RPBE on rescaled rev-vdW-DF2 geometries predicts that Ir_Mo in MoSi2(10-11) (hexagonal, Si termination, site depth 1.2 Å) (remark: the same calculation in rev-vdW-DF2 missed its lab check on pure metals) has a formation energy of substitutional Ir on the Mo site (referenced to the elemental solids) of -0.32 eV and a solute segregation energy (zero at the corresponding site 4.6 Å deep, negative where this site is more stable) of -0.90 eV.